{"formula": "monoclinic SnGeSiN4", "sg": "Pm", "case": "Al atom occupying a Ge lattice site (Al_Ge) (site 1 of 2), 1-in-4 replacement", "xc": "revPBE+D3(BJ)", "remark": "doubtful: the moment doesn't fit the electron count, so bands are partly filled on this k-mesh", "total spin magnetic moment of the cell [Bohr magnetons]": 0.702, "largest atomic spin magnetic moment [Bohr magnetons]": 0.330}
{"formula": "W2SSe3", "sg": "P3m1", "case": "neutral Se-on-S antisite, 24-atom cell, from the pure elements", "xc": "BLYP", "remark": "doubtful: it includes the strain energy of another functional's geometry", "formation energy [eV]": 0.6}